## CuPaCl6 in R-3
Slack's formula on r2SCAN's elastic constants results
lattice thermal conductivity estimated with the Slack equation at 300 K: 1.1 W/(m K)

## Pd2PtH2 in Pbam
DFT-PBEsol results
atomic volume: 10.2 Å3/atom

## HfOBr2 in Immm
r2SCAN+rVV10 results
atomic volume: 24.4 Å3/atom

## Sr3BiN in Pm-3m
r2SCAN+rVV10 results
shear modulus μ: 41.6 GPa
Young's modulus: 97.4 GPa

## LiZnGa in P63/mmc
DFT (r2SCAN) results
atomic volume: 15.5 Å3/atom

## Pr2Rh3Ir3B4 in P6/mmm
r2SCAN+rVV10 results
formation energy from the elements: -0.70 eV atom⁻¹

## KBeBO3 in C2/m
r2SCAN+rVV10 results
calculated smallest direct gap: 5.01 eV

## Cs2Au in I4/mmm
DFT (r2SCAN) results
mass density: 4.29 g/cm^3
E_compound − E_competing phases: 9 meV per atom
E_coh per atom: 1.84 eV atom⁻¹
electronic density of states at the Fermi level N(EF): 0.60 per eV per atom

## LaAu3CdIn3 in Pmm2
DFT (r2SCAN) results
formation energy from the elements: -0.53 eV atom⁻¹

## CdSbBr2 in P-3m1
r2SCAN+D4 results
conduction-band density of states effective mass: 0.23 mₑ
minimum interband spacing to the next-higher band over near-edge electron states: 0.63 eV
minimum directional electron effective mass: 0.25 mₑ
maximum directional electron effective mass: 0.25 mₑ
energy of the next band above the CBM at the same k-point, relative to the CBM: 0.84 eV
hole DOS mass: 1.12 mₑ

## ZnBe(SeCN)4 in P-4
DFT (r2SCAN) results
electronic part of the relative permittivity (εel): 3.00
min ω_opt(Γ): 52 cm-1
highest Γ-point phonon frequency including LO–TO splitting: 2219 cm-1

## RaBa3Nb2O9 in P63/m
r2SCAN+rVV10 results
magnetic moment per atom: 0.00 μ_B/atom

## RbSrBi in Pnma, temperature: 300
Boltzmann equation in PET-MAD, on a structure that the potential relaxed and DFT didn't results
fractional contribution of the wave-like channel to κph at T = 300 K from the BTE using a machine-learning potential (MLP): 7 %
four-phonon scattering fraction for heat-carrying phonons at 300 K (BTE, MLIP): 12 %
phonon mean free path at which the normalized cumulative κL reaches 0.5 (BTE with an MLFF, T = 300 K): 20.4 nm

## LiTlSb in F-43m
DFT (r2SCAN) results
solar absorptivity of a planar surface: 27 %
−ε1/ε2 at 300 nm: 1.34
optical reflectance for 300 nm light: 63 %
visible light transmission (VLT) at 10 nm film thickness: 25 %

## Tl2MnVI6 in Fm-3m
hybrid DFT (HSE06) results
calculated smallest direct gap: 2.49 eV

## Rb2LiGaF6 in P4/mmm
DFT (r2SCAN) results
magnetic moment per atom: 0.00 μ_B/atom